At the SOGGA level, Ag4 Au1 Cu1 in C2/m (remark: doubtful: the cell and its end members may not have kept one structure) shows a mixing energy relative to AuAg2 and CuAg2 in the Immm structure of 12.39 meV atom⁻¹.